{"compound": "Ga DB backed by three N atoms near the interface of SiO2 with the polar faces of Al0.25Ga0.75N", "system": "0.6 Å into the Al0.25Ga0.75N from interface 1, the metal face, (0001), of Al0.25Ga0.75N against SiO2, total charge 0, reaction: Ga• + HCl → Ga-Cl + H", "method": "DFT-HSE06", "remark": "one path at one site in one model; the released atom ends up bonded, not free; an end point may not be fully relaxed; may include a change elsewhere in the stack; not checked against measurements", "energy of the final state relative to the neutral dangling bond alone and HCl in the gas [eV]": -0.02, "reaction energy from separated reactants to separated products [eV]": 0.86}